DFT results

crystal & space group & functional & average volume per atom [Å³/atom] \\
\hline
BiAsTe & P3m1 & vdW-DF-cx & 30.0 \\